With r2SCAN, we obtain for PbIn5Cu4Ti6 (space group Amm2, orthorhombic) an average volume per atom of 17 Å^3/atom.
Calculations on the (110) AlAg surface (space group P4/mmm, tetragonal) (10.1 Å thick film) with HSE06 (remark: doubtful) yield a density of states within about 0.2 eV of the Fermi energy of 0.314 states/eV per atom.
Calculations on GaAl2WHf2 (space group C2/m, monoclinic) with r2SCAN yield a formation energy per atom of -0.4 eV per atom.
Calculations on the (11-20) SnMnTl2Cl6 surface (space group R-3, rhombohedral) (7.4 Å thick film) with PBEsol (remark: not the ground state) yield a surface energy per unit area of 0.1 J/m2.
With r2SCAN+rVV10, we obtain for MnHf4 (space group I4/m, tetragonal) a density of states within about 0.4 eV of the Fermi energy of 0.898 states/eV per atom.
With HSE06, we obtain for Cs2KRhCl6 (space group Fm-3m) a unit cell dimension a of 10.72 Å, a crystal density of 3.343 g/cm3, an average distance from each atom to its closest neighbor of 2.705 Å and a separation of the closest pair of atoms of 2.346 Å.
With HSE06, we obtain for Nb_Co in delafossite CoPdO2 (14.3% Nb substitution) (remark: doubtful: the average over energy may be far from the value at the Fermi level itself, and can even change the other way) a density of states within about 0.4 eV of the Fermi energy of 0.263 states/eV per atom.
Calculations on EuCaPBr (space group P2/m, monoclinic) with PBEsol yield a highest spin magnetic moment among all atomic sites of 6.562 μB and an alloy formation enthalpy from the R-3m parent compounds Eu2PBr and Ca2PBr of 12.28 meV per atom.
Calculations on Si_Ge in chalcopyrite cadmium germanium arsenide (space group I-42d, tetragonal) (site fraction 1/8) with r2SCAN yield a unit cell dimension a of 5.980 Å, a lattice constant c of 11.23 Å, an average bond length at the dopant site (4 nearest neighbors) of 2.372 Å and an atomic volume change ΔΩ/Ω_0 of -0.654 %.
With PBEsol, we obtain for Al3Cu7 (space group C2/m, monoclinic) a formation energy per atom of -0.2 eV per atom.
With HSE06, we obtain for Pb2Ta15O32 (space group R-3) a formation energy per atom of -2.7 eV per atom.
With HSE06, we obtain for GaInCdSe2Te2 (space group C2, monoclinic) a theoretical largest energy gap near the Fermi level of 1.765 eV and a theoretical gap between the highest occupied and lowest unoccupied levels of 1.765 eV.
With HSE06, we obtain for the (010) surface of Ca6O5F (space group C2/m) (10.1 Å film) a work function of 3.0 eV.
Calculations on the (100) InKTe2 surface (space group I4/mcm, tetragonal) (8.6 Å thick film) with HSE06 yield an ionisation energy of 6.0 eV.
Calculations on Al_V in wolframite-type indium vanadate (space group P2/c, monoclinic) (site fraction 1/4) with PBEsol+U yield a theoretical largest energy gap near the Fermi level of 1.756 eV and a theoretical gap between the highest occupied and lowest unoccupied levels of 0.000 eV.
With r2SCAN, we obtain for the (100) GaZnAu2Sr surface (space group I-4m2, tetragonal) (6.4 Å thick film) a work function of 3.5 eV.